Simulation summary

DFT-PBEsol run on CsSrBiBr₆ in P312 finished: volume = 44 Å^3/atom
DFT-PBEsol run on KAgPtF₆ in P312 finished: volume = 18 Å^3/atom